formula & case & method & remark & thermochemical onset at 0 K [eV] \\
\hline
gas-phase dissociative electron attachment e⁻ + (CH2SiH2)3 → C3H11Si3 (SMILES [CH]1[SiH2]C[SiH2]C[SiH2]1) + H⁻ & parent molecule: 1,3,5-trisilacyclohexane & CCSD(T)//ωB97X-D3(BJ) & not checked against measurements & 3.48 \\